According to rev-vdW-DF2, Ir(EtCp)(cod) adsorbed on Ir(111) precovered with 5.6 CO per nm² (1.61 nm² cell, cod: 1,5-cyclooctadiene) has a d(C_ads–Ir_surf), shortest of 2.22 angstrom, a length of the longest C-C bond within the adsorbed species of 1.54 angstrom and a longest Ir–C bond in the adsorbed species of 2.37 angstrom.

According to r²SCAN on HSE06 geometries, Cl on O's site next to Nb on Zr's site in monoclinic ZrO2 (P21/c) (charge -1, spin 1/2, on the O site with 3 Zr at a mean 2.09 Å, about C1 symmetry, nucleus: Zr with 7 O at 2.11 to 2.31 Å, 3.02 Å from the atom with the most spin) (remark: not checked against measurements) has an e²qQ/h (⁹¹Zr) of -9.98 MHz.

At the hybrid DFT (HSE06) level, the V_Si–Sn_Si center in alpha-quartz O₂Si (P3₂21) (net magnetization 0 μB (q = -2), 1 μB (q = -3)) (remark: the same atoms are lower as another defect; a lower electronic state was found; it has rearranged away from the named sites; one charge is never the lowest (negative U); an unsure charge correction; one vibration describes it poorly; from an extrapolated curve; such barriers missed their lab check, and real ones can be far lower) shows a Marcus barrier height for electron trapping at the defect with charge -2 of 0.83 eV.

According to hybrid DFT (HSE06), a Co_Hf center in ordered Hf₀.₅Zr₀.₅O₂ (P-1) (ordered alloy) (remark: less sure for a partly filled d or f shell; the host's gap may be too narrow; this method missed its lab check) has an ε(2+/-) − E_v of 0.88 eV, an E_c − ε(2+/-) of 4.57 eV, an ε(-/2-) − E_v of 2.07 eV and an E_c − ε(-/2-) of 3.37 eV.

At the binary-encounter-Bethe (BEB) theory on Hartree-Fock orbitals with an ωB97M-V threshold level, gaseous BMe3(NMe3) (name: trimethyl(trimethylamine)boron) (remark: this method missed its lab check) shows a maximum total ionisation cross section by electron impact of 21.8 Å².

At the hybrid DFT (HSE06) level, a near-interface Si dangling bond backed by three Si, Al₂O₃ on Si(001) (0.9 Å into the Si from interface 1, the upper (001) face of Si against Al2O3, total charge 0, reaction: Si-H + NH3 → Si-NH2 + H2) (remark: one path at one site in one model; an end point may not be fully relaxed; more than one step, with one saddle converged; the path dips below its start; not checked against measurements) shows a forward energy barrier of 0.91 eV.

According to PBEsol on r²SCAN geometries, the recoil ejection of H from the surface of OH,H-passivated AlN(10-10) (1 OH per outermost Al, 1 H per outermost N) (outermost H atom with 1 H-O bond to the surface, recoil along the outward surface normal, 0.93 nm² cell, 0 K) (remark: not checked against measurements) has an unrelaxed removal energy of neutral H (all atoms fixed) of 5.81 eV.

At the ωB97M-V/SMD//B3LYP-D4 level, aqueous-phase scission of the indium–oxygen bond in In(OH)₂(H₂O)-OIn(OH)₂(H₂O) (a molecular model for In₂O₃) by H₂O₂ (whose oxygen–oxygen bond stays intact) (3 additional explicit waters, etchant concentration 1 mol/L, via initial coordination of the entering group to the metal) (remark: this method missed its lab check; the change with temperature is unreliable; the metal has fewer neighbors than in many solids, so may react far more easily than its film; the metal may hold too few waters; ωB97M-V's barriers on metals are below measured ones; forms with a further bridge, which can be much lower, were left out) shows a Gibbs free energy barrier at 80 °C (largest rise from the reactants or any preceding minimum) of 39.6 kJ/mol and a base-10 logarithm of the per-bond Eyring rate in s⁻¹ at 80 °C and an etchant concentration of 1 mol L⁻¹ of 7.0.

At the DFT (r2SCAN) level, F at the Cu(111)/Ta-terminated rock-salt TaN(111) coincidence interface (on the most loosely packed Cu site, 0.72 nm²/solute, 13:9 matched surface cells, rotated 13.9°, TaN strained by -2.3%/-2.3%) (remark: not checked against measurements; an idealized interface, with no sites tried inside the TaN; the partner has distorted; the solute relaxes over 1 Å off that site) shows an energy change on moving the solute from a substitutional site in bulk Cu to the segregation site of -1.06 eV.

According to PBEsol on HSE06 geometries, the Zn_Sn–Nb_Sn center in cassiterite (O₂Sn) (charge 0, spin 1/2, about Cs symmetry, nucleus: Nb with 6 O at 1.84 to 2.10 Å, part of the defect, 4.91 Å from the atom with the most spin) (remark: transition-metal guests' couplings missed their lab check) has an isotropic part of the ⁹³Nb hyperfine tensor of -0.76 MHz and an axial part (A∥ − A_iso)/2 of the niobium-93 hyperfine tensor of 0.09 MHz.

According to ωB97M-V//ωB97X-D3(BJ), the reactant complex of the gas-phase ligand exchange Ti(C2H5)Cl3 + Zn(C2H5)2 → Ti(C2H5)2Cl2 + Zn(C2H5)Cl (singlet) (remark: not checked against measurements) has a ΔH_298 with respect to the isolated reactants of -3.4 kJ/mol.

At the LAK on r²SCAN geometries level, an H that isn't a hydroxyl's at an O vacancy holding one H (charge 0; with one electron trapped on metals) in amorphous In-Ga-Zn oxide (In:Ga:Zn = 1:3:6) (remark: not checked against measurements; a learned potential made the glass; such forms are almost never the stable ones; some sites may ionize in a larger cell) shows an isotropic part of the hydrogen-1 hyperfine tensor averaged over 28 sites of 54 MHz, a min a_iso(¹H) over 28 sites of 2.0 MHz, a ¹H isotropic hyperfine parameter (upper end of the range over 28 sites) of 220 MHz, a site-to-site variation in the isotropic ¹H hyperfine coupling (1σ, 28 sites) of 61 MHz and an a_iso(¹H), mean of 9 sites with 1 Ga and 1 Zn bonded of 43 MHz.